zinc-blende Si0.5Ge0.5, chromium-on-silicon substitution, an ordered alloy, charge -1, spin 3/2, about C3v symmetry, nucleus: Si with 4 Ge at 2.40 Å, 7.85 Å from the atom with the most spin, mean of 6 alike; HSE06 (remark: may be spin-contaminated; the isotropic part lacks core polarization); isotropic part of the ²⁹Si hyperfine tensor 1.79 MHz; ²⁹Si anisotropic hyperfine parameter b (with A∥ = a + 2b) 0.37 MHz
reaction ScCp2Cl* → ScCpCl* + (Cp)* on Al/Sc-terminated Al3Sc(111) precovered with 6.9 CH3 per nm², surface cell area 2.03 nm²; rev-vdW-DF2 (remark: the barrier may be far too high, as the path may not begin at the reactant's lowest pose; DFT didn't follow the whole path); length of the breaking Sc-C bond in the transition state 2.52 angstrom; absolute value of the transition-state imaginary frequency, frozen slab 58 cm⁻¹; net Bader charge of the adsorbate at the transition state -0.31 e; zero-point energy correction to the forward activation energy -0.03 eV
silanol-terminated SiO2(101) in the α-cristobalite structure, αOH = 4.9 OH/nm² (single silanols only), reaction O-Ni(acac)* + H2 → O-NiH* + Hacac (co-reactant's ligand exchange; following O-H* + Ni(acac)2 → O-Ni(acac)* + Hacac; the grafted Ni is bonded to one O and one OH of the surface), 1.63 nm² surface cell; r2SCAN+rVV10; transition-state Bader charge of the reacting Ni atom 1.17 e
a-In-Zn-O (cation ratio In:Zn = 1:5), Zn atom (bonded to 4 O; 2.81 Å from the defect) at an O vacancy holding one H (charge +1; as H on metal; the missing O was bonded to 2 In and 2 Zn; nearest metals Zn at 2.0 Å, In at 2.2 Å, Zn at 2.3 Å, In at 2.4 Å and In at 2.8 Å); LAK on r2SCAN geometries (remark: such values missed their lab check; a learned potential made the glass); ⁶⁷Zn NMR quadrupolar coupling parameter C_Q -19.5 MHz
zinc-blende GaP (F-43m), N on P's site next to O on P's site, charge -1, C1 symmetry, local vibrational mode: the highest of 5; r²SCAN (remark: the cell may be too small); fraction of the mode's kinetic energy localized on the defect's N atom 0.87; fraction of the mode's kinetic energy localized on the defect's O atom 0.05; kinetic energy distribution (KED) fraction for one gallium atom 2.02 Å from the defect's nitrogen 0.03; displacement angle θ relative to ⟨111⟩ (defect N) 9 °
C diffusion along the coincidence interface of W(001) with TiN(001), 8:9 heterointerface supercell, azimuthal angle 45°, misfit strain of -0.2% and -0.2% accommodated in TiN; RPBE (remark: the same calculation in r2SCAN missed its lab check; an idealized interface); ΔE for moving the solute from its most stable bulk W site to the segregation site (negative = downhill) -2.45 eV
a free-standing (101) film of 6 cation layers cut from tetragonal (P42/nmc) Hf0.5Zr0.5O2, indexed on a 3.6 × 3.6 × 5.2 Å cell, Hf and Zr in alternate planes, with 2 H2O taken up on each face, doped with 1 Si for Hf per 45 Å² cell, dopants in the outermost cation layer at the face with the higher vacuum level before doping; PBEsol on r2SCAN+rVV10 geometries (remark: the same calculation in r2SCAN+rVV10 missed its lab check); energy change on moving Si from the middle of the film to this site (negative if favorable) -0.388 eV per Si
clean Ru(0001), band of the C-C stretch of CH bonded to two C and Ru (the 3rd highest in wavenumber of 4 such; one mode per cell) at the reacting site after the step RuCp2 → C10H9Ru* + H* (RuCp2 dissociates at a C-H bond of a ring), cell area 1.0 nm²; r2SCAN+rVV10 (remark: such values missed their lab check in r2SCAN+rVV10; the product may have lower forms); band position (harmonic approximation) 1124 cm⁻¹; harmonic band position after H → D exchange 1068 cm⁻¹
molybdenum hemicarbide (No. 60), fluorine interstitial, P_HF = P_H2 = 1 bar, solid solution only, compounds not considered; r²SCAN (remark: not checked against measurements); log₁₀ solubility of F (F/host atomic ratio) at 100 °C -46.0; log₁₀ solubility of F (F/host atomic ratio) at 400 °C -27.5; log₁₀ solubility of F (F/host atomic ratio) at 800 °C -18.8
glassy As2Se3, reaction As-Se + HCl → As-Cl + H-Se of one molecule with one As-Se bond, average of 3 typical bonds; r2SCAN on r2SCAN+rVV10 geometries (remark: barely checked against measurements; a learned potential made the glass; probably about 0.2 eV too low, to judge by coupled cluster on molecules; many such bonds gave no path; at some sites a higher saddle may lie on the way); reaction barrier measured from the molecule's most stable state beside the bond 0.58 eV
bare Cu2O(111), O atom (in C13H17HfO; bonded to C and Hf) of reacted Hf(MeCp)2Me(OMe) (split into C13H17HfO (on O) and CH3 (on Cu)), coverage 0.81 per nm²; r2SCAN on r2SCAN+rVV10 geometries (remark: another termination may be more stable; the surface is metastable, as it has a lower form; includes a rearrangement of the slab; other products may be lower); O Bader charge (ground state) -1.23 e
reaction of H2O2 with ZrF3–OZr(OH)3 (model compound for ZrO2) in water that cleaves the Zr–O linkage but not the reagent's O–O bond, explicit solvation by 3 further H2O, 1 mol dm⁻³ etchant, mechanism in which the metal first coordinates the new ligand; r2SCAN-D4/SMD//B3LYP-D4 (remark: this method missed its lab check; includes the metal's uptake of water; the metal may hold too few waters; forms with a further bridge, which can be much lower, were left out); ΔG(separated reactants → reactant complex) at 25 °C -87.9 kJ/mol; free energy of the Zr–O bond-forming transition state TS1 relative to the isolated reactants at 25 °C -64.9 kJ/mol; relative free energy ΔG of IM1 at 25 °C (bond still intact, new ligand other than water at the metal centre, separated reactants taken as zero) -95.9 kJ/mol; TS2 free energy referenced to the free reactants (H-transfer step, T = 25 °C) -99.2 kJ/mol; second-intermediate free energy referenced to the free reactants (bond not yet broken, entering group other than water bonded to the metal, 25 °C) -123.7 kJ/mol
2H-MoS2 (P63/mmc), C on S's site next to F on S's site, 2H polytype, at the measured lattice, charge -1, Cs symmetry, local vibrational mode: the 4th highest of 4, in a phonon gap; r²SCAN (remark: its lab check passed, but had no case like this); harmonic wavenumber ν̃ 261 cm⁻¹; vibrational frequency in the harmonic approximation with the defect's C labelled as ¹³C rather than ¹²C 261 cm⁻¹
outward diffusion of O at the Al/Ir-terminated IrAl(110) surface, the most weakly bound atom of an adsorbed layer of 5.9 O atoms/nm² (3 per cell), with the others left on the surface, from its most stable site up to 2.15 Å deep to that on the surface; r2SCAN+rVV10 + harmonic transition-state theory on rescaled rev-vdW-DF2 geometries and vibrations (remark: not checked against measurements; metastable, as a structure with another adatom moved lies lower; rough, as the saddle is mainly a motion of other atoms; the saddle leads to a state with another adatom moved); rate constant at 200 °C expressed as log₁₀(k/s⁻¹) 11.9; rate constant at 300 °C expressed as log₁₀(k/s⁻¹) 12.1; rate constant at 400 °C expressed as log₁₀(k/s⁻¹) 12.2
solid Hf(C6H10NO)2(NEt2)2 (C6H10NO has SMILES CN=C(C)C=C(C)[O-]), hypothetical C2/c molecular crystal with 2 formula units in the primitive cell, packing taken from the Zr analog; r2SCAN-D4//rev-vdW-DF2 (remark: the same calculation in rev-vdW-DF2 missed its lab check on differences between like compounds; melting and decomposition are ignored; this method overstates metal-organics' vapor pressures, on average over tenfold); log10 of the vapor pressure in Pa at 25 °C -2.0; log10 of the vapor pressure in Pa at 100 °C 2.1; log10 of the vapor pressure in Pa at 150 °C 4.1; log10 of the vapor pressure in Pa at 200 °C 5.6; T_sub at a vapor pressure of 1 Torr 373 K
decomposition of surface-bound HCOOH to surface-bound HCOO and H on Mo(110) with 1.7 coadsorbed C6H6 per nm², surface cell area 1.75 nm²; r2SCAN+rVV10//rev-vdW-DF2 (remark: the same calculation in rev-vdW-DF2 missed its lab check on clean surfaces' barriers); forward activation barrier from the adsorbed reactant 0.51 eV; reverse barrier height, Eb,rev, from products at infinite separation on the surface 1.82 eV
C replacing Si at the CoSi2(111)/w-AlN(000-1) coincidence interface (Si-terminated CoSi2, N-terminated AlN), solute replacing the most compressed Si atom, one per 1.10 nm², 9:13 surface-cell coincidence, 13.9° rotation, strain on AlN 0.7% and 0.7%; r²SCAN (remark: not checked against measurements; an idealized interface, with no sites tried inside the AlN; may depend strongly on the coverage); segregation energy E_seg (zero: solute substituting in bulk CoSi2, negative: bound) -0.35 eV
a free-standing (112) film of 7 cation layers cut from tetragonal (P42/nmc) HfO2, indexed on a 3.6 × 3.6 × 5.2 Å cell, bare; r2SCAN+rVV10 (remark: not checked against measurements); mean interplanar spacing of cation planes 1 and 2 over both film surfaces, indexed from each surface inwards 1.464 angstrom; mean interplanar spacing of cation planes 2 and 3 over both film surfaces, indexed from each surface inwards 2.083 angstrom; mean interplanar spacing of cation planes 3 and 4 over both film surfaces, indexed from each surface inwards 1.757 angstrom
gallium(III) nitride, germanium-on-gallium substitution complexed with the nitrogen self-interstitial, lowest-energy structure taken separately for each charge; HSE06 (remark: not checked against measurements); ΔEf (q = 0) at a hydrostatic volume change ΔV/V0 = -1.5% 207 meV; ΔEf (q = 0) at a hydrostatic volume change ΔV/V0 = +1.5% -200 meV; change in defect formation energy at +2% biaxial strain in the (001) plane for charge state 0 -468 meV; formation energy at -1% strain under [100] uniaxial stress relative to the unstrained crystal, charge state 0, energetically most favourable orientation 4 meV; formation energy at +1% strain under [100] uniaxial stress relative to the unstrained crystal, charge state 0, energetically most favourable orientation -115 meV
the gas-phase dissociative electron attachment e⁻ + Co(O2CH)2 → Co(O2CH)⁻ (rearranged) + O2CH; CCSD(T)//ωB97X-D3(BJ) (remark: not checked against measurements); 0 K thermochemical limit for the reaction 3.88 eV
β-trisilicon tetranitride, aluminum-on-silicon substitution complexed with the hydrogen interstitial, total magnetization (μB): 0 for q = 0, 1 for q = -1, metastable minimum for q = 0; r²SCAN (remark: one charge is never the lowest (negative U); this method missed its lab check); (0/-) level relative to the valence band maximum 3.77 eV; (0/-) level's depth below the conduction band minimum 1.22 eV
glassy Hf2Si2O5N2, reaction Si-O + NH3 → Si-NH2 + H-O of one molecule with one Si-O bond, at one 1.61 Å bond picked for a low product, with the attacked Si bonded to 3 O and 1 N, and the leaving O to 1 Si and 1 Hf at an angle of 97° to the bond; rev-vdW-DF2 on r2SCAN+rVV10 geometries (remark: the same calculation in r2SCAN+rVV10 missed its lab check on reaction energies; a learned potential made the glass; other bonds change too; the search is unsure in glasses with a metal); E(product) − E(empty glass) − E(free molecule) -0.19 eV
stibnite (antimony(III) sulfide), magnesium-on-antimony substitution, 4c site, 6-fold coordinated by sulfur, average site–S distance 2.84 Å; HSE06 (remark: not checked against measurements); (+/-) level relative to the valence band maximum 0.54 eV; (+/-) level's depth below the conduction band minimum 1.30 eV
HF-mediated Si–O bond scission in the SiO2 model cluster Si(OH)3-OSi(OH)3 in water, 6 additional explicit water molecules, 1 M etchant, associative mechanism; ωB97M-V/SMD//B3LYP-D4 (remark: this method missed its lab check); ΔG(separated reactants → product complex) at 25 °C -3.1 kJ/mol
the gas-phase protolysis RuClF(CO)3 + HF → RuF2(CO)3 + HCl; collision-limit rate theory on ωB97M-V//ωB97X-D3(BJ) (remark: this method missed its lab check on rates; no saddle was found, and the real rate may be far lower); log10 of an upper limit on the rate constant (cm³ molecule⁻¹ s⁻¹) at 100 °C in the high-pressure limit -16.9; log10 of an upper limit on the rate constant (cm³ molecule⁻¹ s⁻¹) at 200 °C in the high-pressure limit -15.2; log10 of an upper limit on the rate constant (cm³ molecule⁻¹ s⁻¹) at 300 °C in the high-pressure limit -14.2; log10 of an upper limit on the rate constant (cm³ molecule⁻¹ s⁻¹) at 400 °C in the high-pressure limit -13.4
zinc(II) oxide, sodium-on-zinc substitution complexed with a sulfur-on-oxygen substitution, charge +3, C1 but nearly Cs symmetry, local vibrational mode: the 5th highest of 6 found about its light atoms, in a phonon gap; r²SCAN (remark: further local modes may be missing); kinetic energy distribution (KED) fraction for one sodium atom 2.65 Å from the defect's sulfur 0.42; fraction of the mode's kinetic energy localized on the defect's S atom 0.15; KE(O)/KE(mode) for O at 1.63 Å from defect S (higher ratio of 2 such atoms) 0.14; proportion of the vibrational mode's kinetic energy carried by an O neighbour 1.63 Å away from the S of the defect (lesser share of 2 such neighbours) 0.08; mode KE fraction on one nearby O 0.08
Sn on Ga's site with added H near the interface of amorphous Al2O3 on β-Ga2O3(-201), β-Ga2O3, 0.5 Å from interface 1; HSE06 (remark: one site in one model; not checked against measurements); passivation reaction energy (negative if exothermic) exchanging atoms with H2 molecules (Fermi level at mid-gap of β-Ga2O3) -1.04 eV
substitutional C at the Si site near the interface between SiO2 and the polar faces of 4H-SiC, 5.2 Å into amorphous SiO2 from interface 2 (C face, (000-1), of 4H-SiC), site bonded to 4 O; TASK (remark: one site in one model; one charge is only metastable; the same calculation in HSE06 missed its lab check); (+1/0) charge transition level above the VBM of 4H-SiC -0.77 eV; (0/-1) charge transition level above the VBM of 4H-SiC 4.61 eV
the gas-phase ligand exchange MoBr4 + SiH2Cl2 → MoHBr3 + SiHBrCl2; ωB97X-D3(BJ); entropy of reaction at 298 K and 1 bar 24.0 J/(mol K); change in zero-point energy on reaction -2.8 kJ/mol
clean Rh(111), band of the rock of CH3 bonded to Al and Rh (the lower in wavenumber of 2 such; one mode per cell) at the reacting site after the step AlMe3 → AlMe2* + Me*, cell area 1.0 nm²; rev-vdW-DF2 (remark: such values missed their lab check in r2SCAN+rVV10; the product may have lower forms); band position (harmonic approximation) 584 cm⁻¹
the reaction Hf(NH2)Br3* + H* → Hf(NH2)Br2* + HBr* on Hf/N-terminated HfN(100); rev-vdW-DF2 (remark: a lower path, on which other bonds change too, may exist; freeing the products takes more than this barrier; a reactant or product has no intact minimum); length of the breaking Hf-Br bond in the transition state 3.45 angstrom; Br···H distance in the TS geometry (bond making) 1.62 angstrom; absolute value of the transition-state imaginary frequency, frozen slab 68 cm⁻¹; net Bader charge of the adsorbate at the transition state -0.83 e; zero-point energy correction to the forward activation energy -0.05 eV
Mo3Si (Pm-3n), Ir migration by the interstitial mechanism; RPBE on r2SCAN geometries (remark: not checked against measurements); migration energy for three-dimensional diffusion 1.44 eV; formation energy of the highest transition state for Ir migration, referenced to bulk Ir 6.72 eV